DFT results

[DFT (LDA)] PbAt2 [#166]: effective mass of electrons = 0.17 m_e
[OFR2] CaRuCuSi2 [I-4m2], -1.5% biaxial strain in the (001) plane, other dimensions held: electronic density of states near the Fermi level (within about 0.2 eV) = 0.536 states/eV per atom, average in-plane stress (σxx + σyy)/2 (tensile > 0) = -3.988 GPa
[DFT-r2SCAN] PbTiGeO5 [#15], pressurized to 16 GPa: cell volume per atom = 11.7 Å^3/atom
[DFT-r2SCAN] InAlO3 [#161], -0.5% biaxial strain parallel to (0001): effective mass of electrons = 0.32 m_e
[DFT-r2SCAN] Si5Ge6C [#156], -0.75% axial strain in the [0001] direction: average lateral strain = 0.125 %
[DFT-r2SCAN] FeSbSe [#14], -1.2% biaxial strain parallel to (001): cell volume per atom = 17.6 Å^3/atom
[PBEsol+DMFT] MnCoTiSi2 [I-4m2]: largest persistent d-electron local moment in the paramagnet = 1.954 μB, instantaneous d-shell moment (maximum over sites) = 2.519 μB
[DFT-HSE06] Sn2ZrS4Te2 [P-3m1], -2.25% uniaxial strain along [11-20]: electronic density of states near the Fermi level (within about 0.2 eV) = 0.188 states/eV per atom
[PET-OMat-S (machine-learned potential)] Na2Ta2Se3S [#156]: minimum optical phonon frequency ω_min at the Γ point (imaginary modes negative) = 34.19 cm⁻¹
[PET-OMat-S (machine-learned potential)] Ta4Ru [I4/m]: enthalpy of formation = -0.22 eV atom⁻¹
[GAM] HfMnCoPt [#47], constrained to the VMnCoPt lattice (remark: doubtful): MAE (positive for easy axis) = -0.198 meV per atom, MAE density (easy axis if positive) = -2.621 MJ/m³, orbital moment of the most magnetic element = -0.004 μB
[DFT-PBEsol] In2TaNbO8 [#3], (010) plane strained biaxially by +2.4%, remaining dimensions unchanged (remark: doubtful): strain energy Es = 16.39 meV per atom
[r2SCAN+D3(BJ)] C4H3BrN2 [#14], pressurized to 3 GPa: minimum optical phonon frequency ω_min at the Γ point (imaginary modes negative) = 34.47 cm⁻¹
[DFT-PBEsol] Pt3NiGe4 [Pm]: minimum optical phonon frequency ω_min at the Γ point (imaginary modes negative) = 65.10 cm⁻¹
[vdW-DF2] CoFe2Se4 [#12]: magnetization M = 0.54 μB per atom
[MACE-MPA-0 (machine-learned potential)] Mn3FePd2 [P4/mmm]: cell volume per atom = 14.0 Å^3/atom
[DFT-r2SCAN] Mg2Zr2AgPdIn2 [#115]: cell volume per atom = 19.9 Å^3/atom
[BEEF-vdW] Fe5Co2Ni [#139], +1% biaxial strain parallel to (001): magnetization M = 2.19 μB per atom
[PET-MAD-S 1.6 (machine-learned potential)] Ag8Ge [#139] (remark: without LO-TO splitting): ω_max(Γ) = 140 cm⁻¹
[PBEsol+D3(BJ)] CsKTeSe [#156]: effective mass of electrons = 0.36 m_e
[MACE-MPA-0 (machine-learned potential)] Ni6ZnSn [#187]: K0 = 165 GPa
[SCAN] NaLiMgZrSe4 [P2/m], -1.5% uniaxial strain along [100]: effective mass of electrons = 0.49 m_e
[DFT-PBEsol] Co3PtNi2 [#141], +2.4% biaxial strain parallel to (001): unit-cell parameter a = 3.671 Å, lattice constant c = 20.42 Å, crystal density = 11.81 g/cc, mean nearest-neighbor separation = 2.468 Å, minimum first-shell coordination distance d_min of Pt = 2.536 Å, longest center-to-vertex distance in the Pt coordination polyhedron = 2.596 Å
[DFT-HSE06] D022 ZrAl3 [I4/mmm]: cell volume per atom = 17.5 Å^3/atom